HSE gives the (100) surface of Sc3In2GaN6 [C2/m] (14.5 Å film) (remark: doubtful: the step to a band edge, which was taken from another method's bands, may not hold here) an ionization energy of 4.29 eV.